crystal  system  theory  remark  ⁷¹Ga quadrupole coupling constant (C_Q) [MHz]
a-InGaZnO4 obtained at a quenching rate of 270 K ps⁻¹  Ga atom (bonded to 5 O at 1.89 to 1.99 Å), sample 4, generated by quenching, no defect introduced  LAK on r2SCAN geometries  such values missed their lab check; a learned potential made the glass  14.5